First-principles data

Within r²SCAN+rVV10, a surface N atom (bonded to H and Si, and to Ru of the adsorbate; accepting an H bond from N; 0.1 Å above the adsorbate-free surface's top heavy atom) beside the adsorbed product of the step N-H* + RuCp2 → N-Ru(C5H5)* + CpH on β-Si$_3$N$_4$(0001) slab terminated by 6.0 NH$_2$ and 6.0 NH per square nanometer of surface (surface coverage 0.67 nm⁻²) (remark: the product may have lower forms) is found to have a N-H bond distance of 1.01 Å, a N-Si bond distance of 1.70 Å, a d(N–Ru_ads) of 1.94 Å and a r(H···A) as hydrogen-bond acceptor from N–H of 2.38 Å.